Computed values

Formula  Space group  Functional  Result
TaSn2  I4/mcm  r2SCAN  CIELAB lightness L* 75; CIELAB a* (+ red, − green) 2; colour coordinate b* -1; C*ab 2
monoclinic Fr5KH6  C2/m  r²SCAN+rVV10  electron effective mass mn* (density of states) 0.66 m0; NC (300 K) 1.3e+19 cm^-3; splitting between the lowest and second-lowest conduction bands 0.96 eV; hole mass 0.75 m0; valence-band density-of-states effective mass 1.3 m0; effective valence band density of states (300 K) 3.6e+19 cm^-3
ScTiSb  I4/mmm  r2SCAN  volume 21.3 A^3/atom
Cs3Ag2PdF9  P-3m1  r2SCAN  average Bader volume per Cs atom 31.2 Å^3; average Bader volume per Ag atom 16.5 Å^3; average Bader volume per Pd atom 11.6 Å^3; average Bader volume per F atom 13.7 Å^3
trigonal KAgTeI6  P312  r²SCAN+rVV10  K 3p PDOS per atom integrated over occupied states 6.0; VBM-referenced center of mass of the occupied K 3p partial DOS -13.32 eV; Ag 4d PDOS per atom integrated over occupied states 9.9; VBM-referenced center of mass of the occupied Ag 4d partial DOS -2.56 eV; Te 5s PDOS per atom integrated over occupied states 2.0; VBM-referenced center of mass of the occupied Te 5s partial DOS -11.82 eV
rhombohedral Bi6MnSe10  R-3m  HSE06  theoretical direct band gap 0.88 eV
V2NiGe  P4/mmm  r²SCAN with spin–orbit coupling  orbital magnetic moment of vanadium with spins along c -0.013 μB; V orbital moment for magnetization along the a axis -0.009 μB
monoclinic LaYPd2  P21/m  r2SCAN  CIELAB lightness L* 76; CIELAB a* (+ red, − green) -1; colour coordinate b* 8; C*ab 8